Relaxed structures from a DFT study of these cases:
- C on O's site with added H near the interface of amorphous Al2O3 on amorphous InGaZn4O7
- C on O's site near the interface of amorphous Al2O3 on amorphous InGaZn4O7

They can include metastable forms and reference structures, such as a clean host or a free molecule. Learned potentials proposed many of the starting structures, and made any amorphous part.

A periodic cell (Al52CGa11In11O154Zn44, charge +2), relaxed in r2SCAN:
273
Lattice="11 0 0 0 11 0 0 0 25.5228" pbc="T T T"
O 2.15 0.297 0.046
Al 3.593 1.327 0.067
O 5.543 3.954 0.148
Zn 3.558 4.342 0.1
Zn 0.545 1.362 0.156
Zn 2.397 6.826 0.154
Al 10.615 4.618 0.325
O 8.522 7.635 0.286
Zn 10.558 7.904 0.415
Zn 5.072 8.617 0.4
Ga 6.627 0.503 0.507
In 7.296 5.677 0.468
O 6.976 9.717 0.63
O 3.188 8.772 0.744
Zn 8.599 2.373 1.359
O 2.942 5.596 1.455
O 6.001 7.124 1.469
O 3.952 1.878 1.71
O 10.412 1.676 1.804
O 7.709 4.099 1.942
O 6.867 1.416 2.115
O 10.703 4.582 2.141
O 0.754 7.674 2.131
In 7.765 8.424 2.097
In 5.641 3.196 2.343
Zn 4.413 6.479 2.458
Zn 2.349 8.891 2.536
Zn 1.282 5.803 2.568
Zn 10.809 0.036 2.742
O 9.466 9.62 2.866
Ga 3.071 0.939 3.083
Zn 0.348 2.877 3.14
O 1.686 10.645 3.085
O 4.749 4.806 3.367
O 8.774 6.884 3.479
In 8.899 4.73 3.587
O 3.643 7.852 3.626
Zn 10.518 8.025 3.579
O 4.458 10.798 3.596
Zn 6.228 0.615 3.757
O 2.119 2.428 3.761
O 7.002 9.087 3.881
O 5.122 2.309 4.44
Zn 5.045 8.981 4.384
O 1.807 5.472 4.466
Ga 8.769 10.284 4.541
O 10.257 3.491 4.726
O 10.358 0.35 4.767
In 3.328 3.815 4.757
O 7.305 4.304 4.792
Zn 5.776 5.511 4.91
Ga 7.855 7.629 5.011
O 0.726 8.334 5.047
Zn 2.451 7.302 5.134
O 7.562 0.524 5.162
Zn 1.046 10.355 5.271
Zn 4.444 0.669 5.574
O 6.248 7.161 5.652
O 8.996 8.875 5.714
Zn 9.602 1.755 5.928
In 0.372 4.855 5.928
O 2.607 0.37 5.97
O 9.119 6.126 6.011
O 5.115 9.817 6.14
In 6.477 3.048 6.198
O 4.667 4.48 6.193
O 1.901 3.62 6.691
O 3.345 7.814 6.762
Zn 6.726 10.813 6.877
Zn 1.694 1.655 6.966
In 10.707 8.238 7
O 5.494 1.421 7.115
C 8.81 5.603 7.132
O 8.256 2.26 7.239
Zn 5.38 8.189 7.21
Zn 3.045 9.735 7.268
O 1.019 9.814 7.338
O 0.829 6.36 7.382
O 10.885 1.571 7.539
O 9.678 4.719 7.552
Zn 4.782 5.006 8.051
O 6.479 4.102 8.245
Zn 2.632 6.878 8.245
O 6.885 9.62 8.376
Zn 7.315 5.911 8.452
O 5.526 6.782 8.513
Zn 4.306 1.18 8.623
Zn 9.843 2.819 8.554
Ga 2.061 3.815 8.561
Zn 0.212 10.968 8.66
Zn 7.049 2.364 8.847
O 2.63 2.107 8.912
In 8.679 8.646 8.878
O 3.994 10.289 8.888
Zn 10.805 5.833 8.986
O 3.182 5.117 9.161
O 0.431 4.001 9.443
O 9.636 10.369 9.703
O 2.473 7.745 9.902
O 5.763 1.422 9.952
Zn 5.885 10.225 10.04
O 8.701 2.284 10.108
O 7.721 7.11 10.098
O 1.299 10.988 10.274
O 10.62 7.014 10.413
Zn 5.71 7.314 10.371
In 2.991 9.643 10.655
Ga 8.686 0.508 10.838
In 2.198 1.716 11.041
Zn 3.563 5.12 11.242
Ga 1.258 7.293 11.178
O 4.929 8.876 11.221
Ga 5.399 2.408 11.444
O 6.576 3.865 11.416
Zn 0.437 4.417 11.444
Zn 10.88 10.04 11.4
O 7.255 10.581 11.387
O 3.733 3.195 11.538
Ga 8.348 3.528 11.468
Zn 8.974 7.022 11.617
O 9.544 4.871 11.673
O 3.597 0.344 11.806
O 5.031 6.193 11.898
O 1.79 5.736 12.085
O 1.286 8.881 12.074
O 9.914 0.517 12.186
O 0.782 2.692 12.216
O 9.428 8.704 12.567
Zn 6.449 5.309 12.826
O 8.436 2.515 13.026
Zn 4.783 7.886 12.958
Zn 7.787 9.663 13.004
O 5.631 1.614 13.19
Ga 10.248 2.014 13.226
Al 4.142 0.504 13.447
O 8.04 6.27 13.511
Zn 9.715 5.353 13.703
Zn 0.017 8.614 13.664
O 3.053 7.521 13.852
Al 2.043 6.061 14.035
Zn 4.321 3.239 14.091
O 6.408 8.359 14.067
Ga 7.056 2.366 14.229
Zn 1.627 2.677 14.183
O 2.75 4.41 14.239
O 0.23 6.68 14.162
O 3.207 1.62 14.324
O 10.478 3.756 14.348
O 4.253 9.948 14.327
O 6.205 4.07 14.357
O 0.232 1.283 14.523
O 7.23 10.686 14.609
O 1.248 9.616 14.844
Al 7.615 7.317 14.924
Al 2.871 8.898 14.934
Al 5.823 9.762 15.241
Al 0.378 10.975 15.6
O 7.786 1.883 15.842
O 9.11 7.804 15.788
O 1.795 6.014 15.943
Al 8.133 0.176 16.02
O 4.337 5.699 15.997
Al 0.15 6.731 16.008
O 9.711 10.408 15.969
Al 10.732 3.768 16.083
Al 2.954 4.442 16.143
Al 5.892 4.793 16.065
O 4.591 3.245 16.159
O 1.472 3.259 16.25
O 6.832 6.385 16.174
O 5.324 0.157 16.546
O 10.094 5.415 16.55
O 3.191 8.397 16.585
O 6.404 8.904 16.683
O 7.371 4.167 17.006
Al 9.729 8.946 16.976
O 0.889 0.51 17.115
Al 4.826 1.777 17.109
O 0.333 8.186 17.063
O 9.836 2.877 17.244
Al 3.51 6.507 17.396
Al 1.594 1.994 17.526
Al 8.558 5.361 17.528
Al 7.937 2.548 17.566
O 7.721 0.001 17.756
Al 6.423 7.454 17.768
Al 1.919 8.649 17.82
O 3.266 1.533 17.929
O 3.046 4.741 17.914
Al 6.064 10.239 17.971
O 6.145 2.326 18.223
O 5.03 6.54 18.409
O 7.786 6.603 18.538
O 2.414 7.196 18.622
O 9.462 9.419 18.672
O 2.21 10.019 18.85
O 1.078 2.936 18.925
O 8.776 1.899 19.109
Al 10.188 3.068 19.101
O 9.167 4.575 19.091
O 5.949 8.81 19.057
Al 3.299 0.345 19.244
O 5.057 0.114 19.324
Al 8.919 0.132 19.251
Al 2.477 4.182 19.454
Al 5.706 3.101 19.726
O 3.899 3.106 20.084
O 6.431 4.694 20.055
O 1.112 5.282 20.063
Al 8.164 5.62 20.132
Al 5.169 5.936 20.063
Al 9.976 8.505 20.075
O 0.701 8.397 20.159
O 10.652 0.233 20.277
Al 1.991 6.954 20.32
Al 1.167 10.131 20.417
O 9.296 7 20.47
Al 4.998 8.659 20.546
O 3.548 5.589 20.631
O 7.73 10.8 20.575
Al 6.073 0.337 20.844
O 2.42 0.433 20.794
O 10.509 3.012 20.955
O 3.27 8.354 20.967
O 5.85 2.055 21.148
O 5.819 7.175 21.175
Al 0.552 4.346 21.416
Al 10.721 1.409 21.68
O 9.489 9.178 21.672
O 5.279 9.977 21.671
Al 4.182 2.609 21.818
O 8.349 5.525 22.004
O 2.159 3.753 22.067
O 1.793 6.629 22.131
Al 8.991 7.276 22.193
Al 8.362 10.464 22.25
O 0.935 10.052 22.368
Al 3.255 5.346 22.492
Al 2.322 0.31 22.586
O 9.22 1.094 22.552
Al 2.92 8.091 22.723
O 3.926 1.145 22.792
O 4.648 4.061 22.774
O 6.809 0.309 23.026
O 1.038 1.603 22.976
O 10.774 4.808 22.959
Al 5.918 7.241 23.04
O 7.608 7.889 23.051
O 4.157 6.858 23.156
Al 8.943 4.546 23.293
O 10.383 7.483 23.298
O 7.521 3.354 23.368
Al 10.579 9.303 23.37
Al 5.044 10.57 23.392
Al 7.876 1.642 23.549
O 3.235 9.848 23.504
Al 0.765 6.355 23.633
Al 1.628 3.273 23.788
Al 5.982 4.166 23.903
O 8.918 9.907 23.935
O 2.285 5.111 24.11
O 6.432 5.843 24.083
O 5.746 8.856 24.125
O 1.877 7.88 24.195
Al 7.67 8.84 24.587
O 2.995 2.725 24.788
Al 2.089 9.557 25.011
O 5.027 0.401 25.106
O 0.375 3.204 25.122
O 9.02 4.753 25.072
O 0.263 9.549 25.087
O 7.995 1.475 25.279
O 0.342 6.154 25.429

A periodic cell (Al52CGa11In11O154Zn44, charge +2), relaxed in r2SCAN:
273
Lattice="11 0 0 0 11 0 0 0 25.5228" pbc="T T T"
O 2.15 0.282 0.04
Zn 0.537 1.338 0.132
Al 3.591 1.31 0.068
O 5.54 3.938 0.147
Zn 3.562 4.321 0.117
Zn 2.41 6.798 0.122
Al 10.609 4.609 0.308
O 8.521 7.618 0.305
Zn 10.562 7.895 0.434
Zn 5.073 8.604 0.41
Ga 6.619 0.481 0.517
In 7.282 5.654 0.468
O 6.974 9.695 0.639
O 3.184 8.752 0.742
Zn 8.603 2.331 1.358
O 2.927 5.587 1.449
O 6.003 7.106 1.494
O 3.963 1.841 1.713
O 10.413 1.628 1.783
O 7.702 4.058 1.917
O 6.875 1.378 2.132
O 10.698 4.56 2.12
In 7.771 8.407 2.113
O 0.724 7.656 2.15
In 5.643 3.156 2.365
Zn 4.394 6.464 2.462
Zn 2.327 8.866 2.529
Zn 1.268 5.789 2.558
Zn 10.802 0.004 2.757
O 9.481 9.569 2.88
Ga 3.08 0.906 3.089
Zn 0.354 2.837 3.103
O 1.685 10.621 3.098
O 4.701 4.764 3.343
In 8.897 4.665 3.551
O 8.782 6.822 3.595
O 3.603 7.83 3.622
Zn 10.509 7.986 3.623
O 4.463 10.767 3.618
O 2.122 2.403 3.745
Zn 6.252 0.548 3.774
O 7.027 9.146 3.873
O 5.131 2.283 4.449
Zn 5.036 8.933 4.405
O 1.759 5.462 4.471
Ga 8.757 10.228 4.562
O 10.235 3.397 4.654
O 7.267 4.301 4.73
O 10.35 0.291 4.782
In 3.288 3.809 4.755
Zn 5.743 5.496 4.864
Ga 7.78 7.597 5.046
Zn 2.439 7.287 5.145
O 0.715 8.315 5.087
O 7.585 0.508 5.203
Zn 1.057 10.345 5.282
O 6.046 7.252 5.438
Zn 4.452 0.668 5.581
O 8.962 8.808 5.741
Zn 9.589 1.738 5.897
In 0.295 4.863 5.904
O 2.609 0.389 5.981
In 6.471 3.058 6.17
O 4.652 4.475 6.172
O 5.1 9.814 6.166
O 8.343 6.196 6.516
O 1.847 3.645 6.665
O 3.317 7.816 6.783
C 9.257 5.418 6.853
Zn 6.716 10.79 6.889
Zn 1.674 1.672 6.963
In 10.718 8.248 7.041
O 5.527 1.431 7.127
O 8.29 2.384 7.2
Zn 5.342 8.15 7.187
Zn 3.05 9.754 7.281
O 1.02 9.832 7.357
O 10.864 1.598 7.538
O 0.81 6.359 7.455
Zn 4.774 5.058 8.007
O 9.191 4.995 8.103
O 6.449 4.11 8.245
Zn 2.583 6.904 8.276
O 6.899 9.647 8.412
Zn 9.848 2.904 8.528
Ga 2.047 3.858 8.531
O 5.572 6.794 8.507
Zn 4.304 1.215 8.616
Zn 0.203 0.003 8.664
Zn 7.059 2.356 8.803
Zn 7.304 5.746 8.811
O 2.63 2.149 8.888
In 8.672 8.648 8.89
O 3.993 10.324 8.897
O 3.188 5.138 9.145
Zn 10.776 5.886 9.069
O 0.427 4.026 9.428
O 9.643 10.371 9.71
O 5.77 1.451 9.943
O 2.509 7.759 9.948
O 8.7 2.3 10.082
Zn 5.887 10.274 10.052
O 7.722 7.132 10.16
O 1.304 0.024 10.27
Zn 5.667 7.382 10.352
O 10.633 7.078 10.493
In 2.992 9.683 10.664
Ga 8.697 0.53 10.825
In 2.209 1.754 11.022
Zn 3.573 5.151 11.224
Ga 1.285 7.331 11.227
O 4.932 8.925 11.24
Ga 5.415 2.443 11.433
O 6.599 3.904 11.391
Zn 0.454 4.437 11.443
Zn 10.89 10.067 11.408
O 7.263 10.62 11.397
O 3.749 3.228 11.529
Ga 8.367 3.53 11.459
O 9.559 4.877 11.668
Zn 8.988 7.071 11.676
O 3.602 0.385 11.804
O 5.043 6.224 11.882
O 1.806 5.751 12.095
O 1.308 8.932 12.1
O 9.931 0.561 12.165
O 0.804 2.719 12.222
O 9.437 8.759 12.604
Zn 6.46 5.336 12.814
O 8.443 2.535 13.027
Zn 4.79 7.906 12.964
Zn 7.786 9.703 13.013
O 5.641 1.646 13.18
Ga 10.26 2.04 13.227
Al 4.154 0.526 13.444
O 8.057 6.293 13.508
Zn 9.728 5.362 13.698
Zn 0.026 8.644 13.685
O 3.059 7.535 13.856
Al 2.053 6.072 14.043
Zn 4.331 3.259 14.085
O 6.414 8.374 14.071
Ga 7.064 2.389 14.23
Zn 1.643 2.68 14.186
O 2.757 4.419 14.245
O 0.238 6.699 14.163
O 3.227 1.634 14.339
O 6.214 4.096 14.348
O 4.259 9.965 14.322
O 10.482 3.767 14.351
O 0.242 1.291 14.518
O 7.223 10.706 14.616
Al 7.621 7.334 14.927
Al 2.88 8.914 14.938
O 1.258 9.634 14.864
Al 5.823 9.775 15.247
Al 0.38 10.993 15.608
O 7.789 1.898 15.842
O 9.116 7.815 15.792
O 1.799 6.023 15.947
Al 8.134 0.19 16.024
O 4.34 5.71 15.999
Al 0.153 6.742 16.009
O 9.712 10.42 15.969
Al 10.739 3.779 16.086
Al 2.961 4.447 16.146
Al 5.897 4.806 16.064
O 4.605 3.257 16.158
O 6.837 6.396 16.172
O 1.477 3.267 16.252
O 5.323 0.162 16.551
O 10.098 5.425 16.551
O 3.199 8.406 16.588
O 6.406 8.912 16.686
O 7.373 4.178 17.005
Al 9.733 8.959 16.978
O 0.879 0.527 17.127
Al 4.829 1.786 17.107
O 0.336 8.197 17.064
O 9.839 2.887 17.244
Al 3.512 6.514 17.398
Al 1.598 2.005 17.53
Al 8.562 5.369 17.528
Al 7.939 2.56 17.568
O 7.722 0.007 17.757
Al 6.424 7.462 17.77
Al 1.923 8.655 17.818
O 3.269 1.538 17.928
O 3.051 4.745 17.917
Al 6.066 10.246 17.976
O 6.147 2.331 18.223
O 5.03 6.548 18.412
O 7.786 6.607 18.54
O 2.412 7.199 18.621
O 9.462 9.423 18.674
O 2.209 10.025 18.849
O 1.081 2.943 18.93
O 8.778 1.903 19.108
Al 10.19 3.072 19.102
O 9.166 4.578 19.091
O 5.953 8.814 19.059
Al 3.3 0.351 19.245
O 5.057 0.118 19.33
Al 8.919 0.137 19.253
Al 2.481 4.188 19.459
Al 5.706 3.098 19.728
O 3.898 3.1 20.086
O 6.428 4.692 20.053
O 1.109 5.284 20.062
Al 8.161 5.62 20.131
Al 5.167 5.934 20.062
Al 9.973 8.505 20.076
O 0.698 8.4 20.16
O 10.65 0.234 20.281
Al 1.984 6.955 20.317
Al 1.164 10.133 20.417
O 9.297 6.997 20.47
Al 4.997 8.655 20.544
O 3.545 5.582 20.628
O 7.731 10.803 20.577
O 2.419 0.431 20.797
Al 6.073 0.334 20.854
O 10.506 3.011 20.958
O 3.268 8.348 20.964
O 5.851 2.054 21.152
O 5.817 7.172 21.176
Al 0.549 4.347 21.415
Al 10.718 1.409 21.685
O 9.482 9.175 21.674
O 5.278 9.969 21.672
Al 4.183 2.6 21.818
O 8.339 5.523 22
O 2.152 3.751 22.068
O 1.79 6.623 22.129
Al 8.986 7.272 22.192
Al 8.361 10.462 22.253
O 0.931 10.048 22.371
Al 3.25 5.339 22.492
Al 2.321 0.303 22.589
O 9.219 1.09 22.56
Al 2.916 8.086 22.718
O 3.925 1.139 22.796
O 4.641 4.053 22.774
O 6.804 0.303 23.019
O 1.037 1.597 22.98
O 10.764 4.811 22.955
Al 5.913 7.234 23.043
O 7.607 7.875 23.062
O 4.151 6.852 23.155
Al 8.934 4.543 23.287
O 10.378 7.48 23.296
O 7.514 3.348 23.367
Al 10.576 9.297 23.375
Al 5.042 10.556 23.394
Al 7.867 1.636 23.549
O 3.234 9.838 23.501
Al 0.754 6.353 23.628
Al 1.63 3.266 23.79
Al 5.973 4.156 23.903
O 8.912 9.898 23.94
O 2.285 5.104 24.112
O 6.419 5.834 24.087
O 5.743 8.845 24.131
O 1.871 7.875 24.188
Al 7.669 8.826 24.597
O 2.991 2.713 24.798
Al 2.088 9.543 25.01
O 5.026 0.384 25.106
O 0.366 3.191 25.111
O 9.013 4.753 25.062
O 0.26 9.54 25.092
O 7.976 1.459 25.277
O 0.34 6.148 25.424

A periodic cell (Al52CGa11In11O154Zn44, charge +2), relaxed in r2SCAN:
273
Lattice="11 0 0 0 11 0 0 0 25.5228" pbc="T T T"
O 2.158 0.295 0.022
Al 3.603 1.32 0.049
Zn 0.543 1.344 0.144
Zn 3.572 4.331 0.107
Zn 2.422 6.815 0.128
O 5.56 3.934 0.152
Al 10.626 4.621 0.335
O 8.521 7.629 0.339
Zn 5.078 8.634 0.41
Ga 6.652 0.486 0.504
In 7.319 5.695 0.499
Zn 10.552 7.902 0.467
O 6.986 9.703 0.624
O 3.184 8.766 0.742
Zn 8.612 2.377 1.357
O 2.961 5.597 1.444
O 6.002 7.143 1.492
O 3.954 1.866 1.697
O 10.417 1.647 1.786
O 7.736 4.101 1.986
O 6.887 1.416 2.105
O 10.72 4.582 2.156
O 0.725 7.646 2.175
In 7.721 8.434 2.178
In 5.662 3.164 2.291
Zn 4.406 6.5 2.459
Zn 2.309 8.879 2.527
Zn 1.311 5.794 2.561
Zn 10.763 0.003 2.752
O 9.476 9.56 2.865
Ga 3.048 0.922 3.056
Zn 0.365 2.819 3.111
O 1.662 10.644 3.06
O 4.814 4.798 3.307
In 8.962 4.736 3.612
O 8.648 6.919 3.55
O 3.638 7.888 3.601
Zn 10.464 7.99 3.623
Zn 6.305 0.529 3.738
O 2.153 2.43 3.749
O 6.941 9.561 3.724
O 4.426 10.863 3.664
O 1.94 5.441 4.428
Zn 5.075 9.016 4.375
O 5.239 2.356 4.452
Ga 8.683 10.24 4.534
O 10.299 3.368 4.694
In 3.446 3.779 4.692
O 10.336 0.265 4.765
Zn 5.774 5.579 4.84
O 7.411 4.521 4.957
O 0.741 8.328 5.044
Zn 2.481 7.311 5.106
O 7.649 0.624 5.29
O 6.079 7.382 5.333
Ga 7.894 7.383 5.296
Zn 1.06 10.362 5.252
Zn 4.477 0.719 5.563
O 9.832 5.824 5.673
O 8.916 8.842 5.721
In 0.577 4.705 5.844
Zn 9.555 1.705 5.89
O 2.635 0.368 5.973
In 6.524 3.108 6.185
O 4.721 4.542 6.152
O 5.098 9.852 6.179
C 8.83 6.023 6.463
O 2.027 3.535 6.703
O 3.336 7.801 6.764
Zn 6.718 10.814 6.884
Zn 1.7 1.596 7.008
In 10.76 8.231 6.967
O 5.537 1.485 7.144
Zn 5.347 8.161 7.147
O 8.354 2.49 7.269
Zn 3.093 9.75 7.251
O 0.852 6.251 7.382
O 1.059 9.796 7.354
O 10.878 1.508 7.519
O 8.884 5.55 7.65
Zn 4.736 5.046 8.005
Zn 2.575 6.871 8.235
O 6.413 4.106 8.317
O 6.901 9.646 8.397
O 5.546 6.798 8.476
Zn 4.292 1.226 8.622
Zn 9.868 2.766 8.553
Ga 2.013 3.825 8.567
Zn 0.221 10.93 8.669
Zn 7.041 2.344 8.815
Zn 7.228 5.726 8.889
Zn 10.63 5.88 8.852
In 8.675 8.641 8.852
O 3.989 10.332 8.903
O 2.595 2.128 8.967
O 3.157 5.106 9.167
O 0.284 4.03 9.296
O 9.636 10.34 9.704
O 2.48 7.751 9.889
O 5.755 1.432 9.957
Zn 5.861 10.255 10.037
O 8.681 2.251 10.105
O 7.702 7.136 10.147
Zn 5.628 7.378 10.332
O 1.284 10.994 10.297
O 10.597 6.963 10.387
In 2.969 9.654 10.652
Ga 8.672 0.48 10.831
In 2.196 1.716 11.078
Ga 1.238 7.28 11.13
Zn 3.551 5.12 11.245
O 4.901 8.903 11.235
Ga 5.399 2.417 11.449
O 6.576 3.88 11.405
Zn 0.381 4.449 11.362
Zn 10.869 10.039 11.415
O 7.239 10.566 11.39
Ga 8.338 3.492 11.466
O 3.737 3.202 11.575
Zn 8.981 7.03 11.644
O 9.503 4.864 11.663
O 3.589 0.342 11.818
O 5.031 6.205 11.867
O 1.764 5.726 12.051
O 1.266 8.854 12.052
O 9.896 0.517 12.18
O 0.742 2.733 12.164
O 9.424 8.712 12.572
Zn 6.447 5.326 12.814
O 8.431 2.517 13.039
Zn 4.777 7.883 12.96
Zn 7.774 9.661 13.01
O 5.634 1.615 13.193
Ga 10.246 2.017 13.211
Al 4.14 0.508 13.456
O 8.041 6.273 13.516
Zn 9.703 5.331 13.702
Zn 0.019 8.604 13.658
O 3.043 7.514 13.844
Al 2.021 6.061 14.021
Zn 4.314 3.249 14.078
O 6.4 8.353 14.072
Ga 7.047 2.375 14.239
Zn 1.617 2.698 14.176
O 2.743 4.418 14.229
O 0.213 6.673 14.151
O 3.197 1.634 14.311
O 6.199 4.082 14.348
O 4.248 9.948 14.334
O 10.482 3.745 14.351
O 0.262 1.265 14.472
O 7.226 10.678 14.616
O 1.248 9.606 14.833
Al 7.614 7.319 14.932
Al 2.869 8.888 14.934
Al 5.816 9.761 15.25
Al 0.385 10.977 15.578
O 7.781 1.882 15.845
O 9.113 7.811 15.789
O 1.777 6.01 15.929
Al 8.132 0.176 16.022
O 4.333 5.705 15.999
Al 0.135 6.736 16.001
O 9.716 10.417 15.963
Al 10.733 3.776 16.089
Al 2.945 4.453 16.138
Al 5.888 4.794 16.065
O 4.594 3.246 16.153
O 1.472 3.261 16.246
O 6.835 6.384 16.181
O 10.083 5.417 16.547
O 5.324 0.157 16.551
O 3.19 8.391 16.586
O 6.399 8.901 16.689
O 7.368 4.165 17.002
Al 9.735 8.956 16.975
O 0.901 0.513 17.09
Al 4.828 1.781 17.111
O 0.334 8.188 17.059
O 9.837 2.875 17.242
Al 3.518 6.508 17.408
Al 1.6 1.994 17.52
Al 8.551 5.361 17.53
Al 7.939 2.549 17.569
Al 6.425 7.455 17.779
Al 1.919 8.648 17.822
O 7.723 10.995 17.757
O 3.27 1.534 17.933
O 3.042 4.743 17.911
Al 6.065 10.239 17.978
O 6.146 2.327 18.227
O 5.034 6.536 18.418
O 7.786 6.601 18.546
O 2.415 7.195 18.625
O 9.468 9.418 18.674
O 2.206 10.023 18.849
O 1.081 2.932 18.92
O 8.779 1.896 19.108
Al 10.192 3.065 19.103
O 9.166 4.57 19.09
O 5.954 8.808 19.063
Al 3.301 0.345 19.25
O 5.059 0.114 19.33
Al 8.922 0.129 19.257
Al 2.48 4.179 19.453
Al 5.708 3.098 19.732
O 3.9 3.104 20.089
O 6.436 4.69 20.061
O 1.117 5.275 20.066
Al 8.169 5.614 20.139
Al 5.176 5.935 20.075
Al 9.978 8.5 20.078
O 0.704 8.396 20.164
O 10.654 0.23 20.279
Al 1.994 6.949 20.324
Al 1.167 10.13 20.423
O 9.303 6.992 20.473
O 3.553 5.586 20.634
Al 5.005 8.655 20.554
O 7.734 10.799 20.579
O 2.421 0.427 20.801
Al 6.077 0.337 20.855
O 10.518 3.008 20.956
O 3.275 8.348 20.967
O 5.853 2.055 21.155
O 5.828 7.173 21.187
Al 0.559 4.343 21.423
Al 10.726 1.406 21.686
O 9.483 9.17 21.674
O 5.283 9.974 21.675
Al 4.184 2.611 21.828
O 8.353 5.522 22.012
O 2.167 3.751 22.074
O 1.796 6.622 22.133
Al 8.992 7.275 22.197
Al 8.366 10.459 22.258
O 0.929 10.055 22.378
Al 3.26 5.343 22.497
Al 2.325 0.308 22.595
O 9.225 1.089 22.554
Al 2.926 8.088 22.722
O 3.929 1.143 22.799
O 4.66 4.063 22.781
O 6.814 0.307 23.023
O 1.039 1.605 22.984
O 10.78 4.8 22.968
Al 5.923 7.24 23.059
O 7.618 7.873 23.079
O 4.16 6.854 23.161
Al 8.949 4.547 23.305
O 10.386 7.477 23.299
O 7.53 3.355 23.371
Al 10.583 9.295 23.387
Al 5.052 10.557 23.398
Al 7.88 1.642 23.547
O 3.239 9.841 23.5
Al 0.765 6.357 23.639
Al 1.632 3.275 23.797
Al 5.994 4.168 23.913
O 8.923 9.899 23.943
O 2.291 5.113 24.116
O 6.432 5.845 24.115
O 5.744 8.851 24.126
O 1.877 7.88 24.187
Al 7.688 8.825 24.617
O 3.008 2.727 24.783
Al 2.091 9.55 25.009
O 5.042 0.393 25.107
O 0.389 3.204 25.139
O 9.027 4.746 25.087
O 0.266 9.537 25.105
O 8.008 1.475 25.275
O 0.349 6.158 25.437
